When rhombohedral CaSnO3 in R3c is calculated with PBEsol, the formation energy from the elements is -2.32 eV atom⁻¹. We ran rSCAN on MgHfRuPt in F-43m and found that its DOS within ~0.2 eV of E_F is 0.126 states/eV per atom. We ran PBEsol on La2Au2SbP in P3m1 and found that its DOS within ~0.2 eV of E_F is 0.463 states/eV per atom, its Hill-averaged shear modulus G_H is 39.82 GPa, its Young's modulus (Voigt–Reuss–Hill average) is 103.8 GPa, its elastic stiffness coefficient c11 is 162.1 GPa, its elastic stiffness coefficient c12 is 74.52 GPa and its elastic stiffness coefficient c13 is 61.91 GPa. When tetragonal Mg6LaHf in P4/mmm is calculated with TPSS, the formation energy from the elements is 0.06 eV atom⁻¹. When CePdBi in P63/mmc is calculated with HSE06, the calculated band gap is 0.00 eV. We ran HSE06 on trigonal SnSeTe in P-3m1 and found that its calculated band gap is 0.00 eV. We ran revM06 on rhombohedral ordered AlP0.5Sb0.5 in R3m and found that its calculated band gap is 2.33 eV. When tetragonal CaCuTeF in P4/nmm (biaxial ε_∥ = -0.75%, (001) plane) is calculated with HSE06, the lowest zone-center optical phonon frequency (negative if imaginary) is 56.60 cm⁻¹. We ran r2SCAN on tetragonal ordered AgCl0.75Br0.25 in I-42m and found that its length of lattice vector a is 6.051 Å, its c-axis lattice parameter is 12.10 Å, its density is 4.631 g/cm^3 and its nearest-neighbor distance averaged over all atoms is 2.607 Å. When hexagonal Ti5Nb in P6/mmm is calculated with HISS, the calculated band gap is 0.00 eV. When trigonal Ti2AgAl3 in P3m1 is calculated with PBEsol (remark: without LO-TO splitting), the highest-frequency Γ mode without LO–TO splitting is 329 cm⁻¹. When hexagonal Mn3Ge in P63/mmc (-1.2% biaxial strain in the (11-20) plane) is calculated with r²SCAN+rVV10, the magnetization M is 2.54 μ_B/atom. When unstrained Mn3Ge (D0_22, I4/mmm) is measured, the saturation moment per atom is 0.23 μB (298 K, composition Mn3.4Ge). We ran optPBE-vdW on K2LiInF6 in Fm-3m and found that its volume is 14.5 Å³/atom. When orthorhombic Ga2BP3 in Cmc2_1 (under uniaxial strain of +1.5% in the [010] direction, other dimensions fixed) is calculated with PBEsol, the lowest zone-center optical phonon frequency (negative if imaginary) is 94.39 cm⁻¹. When orthorhombic AuBiOS in Cmme is calculated with HSE06 (remark: without LO-TO splitting), the highest-frequency Γ mode without LO–TO splitting is 440 cm⁻¹. We ran HSEsol on monoclinic Ag2CO3 (at 12 GPa) and found that its calculated band gap is 1.92 eV. When Ag2CO3 (monoclinic, P21/m) at ambient pressure is measured, the band gap is 2.5 eV.